Compound & Symmetry & Method & Remark & Result \\
\hline
Tb4FeGa12 & Im-3m & r²SCAN & - & principal EFG component V$_{zz}$ at the Fe site 0.00 ×10²¹ V/m² \\
Fr$_{2}$WI$_{6}$ & Fm$\bar{3}$m & r2SCAN+U+rVV10 & - & average volume per atom 43 Å3/atom \\
PdAu5In2 & Pbam & r²SCAN & - & N(E$_{F}$) with SOC 0.34 per eV per atom \\
ZrTi2PtN & P4/mmm & r²SCAN & - & Drude plasma frequency 3.61 eV; r.m.s. Fermi speed 3.51 ×10⁵ m/s; product of resistivity and mean free path 15.4 ×10⁻¹⁶ Ω m²; min. plasma freq. 3.59 eV; maximum plasma frequency 3.67 eV; resistivity scaling figure of merit ρλ for the best axis 14.7 ×10⁻¹⁶ Ω m² \\
Ca2BiCrO6 & P21/m & r2SCAN+U shifted to the HSE06 gap & - & real part of the refractive index for E ∥ b at 589 nm 2.36; 589 nm refractive index along an indicatrix axis inclined at 23° to a 2.51; index of refraction at 589 nm for light polarized 23° from the c-axis 2.56 \\
Sr$_{3}$CaCu$_{4}$O$_{8}$ & Pmmm & r²SCAN & - & elastic stiffness constant C$_{44}$ 119 GPa; elastic stiffness constant C$_{55}$ 48.5 GPa; elastic stiffness constant C$_{66}$ 52.7 GPa \\
Na6Sn2S7 & C2/c & r²SCAN & - & rigidity modulus 9.9 GPa; modulus of elasticity 26.3 GPa; negative ratio of transverse to axial strain 0.32; calculated density 2.69 g cm⁻³; bulk modulus of elasticity 24.4 GPa; elastic anisotropy index Aᵁ 1.7 \\
Ni$_{3}$Mo$_{2}$O$_{8}$(SeO$_{3}$) & P$\bar{1}$ & r2SCAN+U & - & K$_{0}$ 124 GPa \\
BaSr$_{2}$ & R$\bar{3}$m & r²SCAN & - & intensity reflection coefficient at 450 nm 58 %; intensity reflection coefficient at 550 nm 54 %; intensity reflection coefficient at 633 nm 54 %; intensity reflection coefficient at 650 nm 55 % \\
Ba$_{2}$Ni$_{2}$Rh & R$\bar{3}$m & r2SCAN+rVV10 & - & energy width ΔE of the hyperbolic window 0.00 eV; mean ε2 over 800–2500 nm (interband only, no Drude term) 25 \\
Ti$_{3}$PdAu & I4mm & r²SCAN & - & worst-axis resistivity scaling figure of merit ρ$_{0}$ × λ 39.4 ×10⁻¹⁶ Ω m² \\
Cu$_{6}$SnWSe$_{8}$ & F$\bar{4}$3m & r2SCAN shifted to the HSE06 gap & - & direct optical absorption coefficient α at λ = 589 nm 11 per μm; photovoltaic efficiency limit of a 0.5 μm film from direct optical transitions 31.3 % \\
Cs$_{2}$Rb$_{2}$P$_{2}$O$_{7}$ & C2/m & r2SCAN shifted to the HSE06 gap & - & zero-frequency electronic refractive index 1.60; electronic contribution to the dielectric constant 2.56; refractive index at a wavelength of 589 nm 1.61; long-wavelength refractive-index anisotropy 0.011; birefringence value (Δn) at λ = 589 nm 0.011; Abbe number V$_{d}$ 71 \\
CsMnSn$_{3}$O$_{8}$ & P1 & r2SCAN+U & - & magnitude of the Mn spin magnetic moment with spin-orbit coupling 3.35 μB \\
ordered W$_{0.5}$Mo$_{0.5}$Ge$_{2}$ & P4/mmm & r²SCAN & - & d$_{NN}$(Ge–Ge) 2.64 Å; minimum Mo–Ge interatomic distance 2.70 Å; minimum W–Ge interatomic distance 2.70 Å \\
ScZrCu$_{2}$ & P4/mmm & r²SCAN & metallic, and in good metals electrons carry most of the heat & ratio of bulk modulus to shear modulus 2.81; longitudinal speed of sound 4.99 km s⁻¹; sound velocity v$_{T}$ (shear mode) 2.45 km s⁻¹; Debye sound velocity v$_{D}$ 2.75 km s⁻¹; Debye temperature θ$_{D}$ 318 K; minimum phonon thermal conductivity 0.83 W/mK \\